[DFT-PBEsol] Cr4Cu2CN (No. 25): average distance d_avg from C to the 6 nearest atoms = 1.926 angstrom
[DFT-r2SCAN] Co4CN (Fdd2): average distance d_avg from C to the 6 nearest atoms = 1.886 angstrom
[DFT-PBEsol] In3Al6B2C (No. 12): average distance d_avg from C to the 6 nearest atoms = 2.096 angstrom, average distance d_avg from B to the 6 nearest atoms = 2.156 angstrom